amorphous SiO₂ surface with an OH density of 4.1 nm⁻², (cyclopentadienyl)tris(dimethylamido)hafnium adsorbed on a full inhibitor layer of (dimethylamino)trimethylsilane (bound by SiMe3(NMe2) + H* → SiC3H9* + C2H7N; 2.8 per nm²), cell footprint 1.45 nm² by HSE06-D3(BJ)//r²SCAN+rVV10 (remark: not checked against measurements; one patch of a glass that a learned potential made; the slab has a lower form) -> E_ads of the molecule (negative = bound) -0.68 eV
bare (110) face of tungsten, tetraisopropoxohafnium adsorbed on a full inhibitor layer of bis(dimethylamino)dimethylsilane (bound by SiMe2(NMe2)2 → SiC4H12N* + C2H6N*; 1.3 per nm²), less one molecule per cell,, cell footprint 1.48 nm² by r²SCAN+rVV10 (remark: not checked against measurements) -> E_ads of the molecule (negative = bound) -2.95 eV
a-Si₃N₄ with 4.3 NH₂/nm² and 4.3 NH/nm², HfCl4 adsorbed on a full inhibitor layer of methanesulfonic acid (bound by MeSO3H + NH2* → CH3SO3* + NH3; 3.4 per nm²), cell footprint 1.16 nm² by rev-vdW-DF2//r²SCAN+rVV10 (remark: not checked against measurements; one patch of a glass that a learned potential made; the slab has a lower form) -> E_ads of the molecule (negative = bound) -1.10 eV
bare (0001) face of ruthenium, tetrakis(dimethylamido)hafnium adsorbed on a full inhibitor layer of butylamine (bound by BuNH2 → C4H10N* + ½ H2; 2.5 per nm²), less one molecule per cell,, cell footprint 1.57 nm² by optB88-vdW//r²SCAN+rVV10 (remark: not checked against measurements) -> E_ads of the molecule (negative = bound) -1.54 eV
amorphous Al₂O₃ surface with an OH density of 7.2 nm⁻², MoO2Cl2 adsorbed on a full inhibitor layer of butyl(dimethylamino)dimethylsilane (bound by SiMe2(nBu)(NMe2) + H* → SiC6H15* + C2H7N; 2.7 per nm²), less one molecule per cell,, cell footprint 1.11 nm² by optB88-vdW//r²SCAN+rVV10 (remark: not checked against measurements; includes a rearrangement of the surface; one patch of a glass that a learned potential made; the reference layer relaxed to a lower form; the slab has a lower form) -> E_ads of the molecule (negative = bound) -0.98 eV
(1̄11) facet of monoclinic HfO₂ bearing 2.3 terminal and 2.3 bridging hydroxyl (OH) groups per square nanometer, MoO2Cl2 adsorbed, cell footprint 1.31 nm² by ωB97M-V//r²SCAN+rVV10 (remark: not checked against measurements) -> E_ads of the molecule (negative = bound) -2.41 eV